Within PBEsol ΔSCF on HSE06 geometries, an Al atom (bonded to 3 N at 1.88 to 1.89 Å; 1.9 Å from the defect's centre; 1.0 Å into the Al0.25Ga0.75N from the interface at the N face (000-1) of GaN) at an N vacancy (charge 0; spin moment 1 μB; 0.9 Å into the GaN from the interface at the N face (000-1) of GaN) in a stack of commensurately strained Al0.25Ga0.75N on (0001) GaN (remark: atoms' shifts narrowly missed their lab check; one small model of the interface; the alloy is an ordered stand-in; includes a move of the unpaired electrons, which photoemission may not show; the frozen core made Al's shifts 12% off in test molecules) is found to have a total Al 2p BE shift minus its initial-state part (ref. mean line inside defect-free Al0.25Ga0.75N) of -0.63 eV.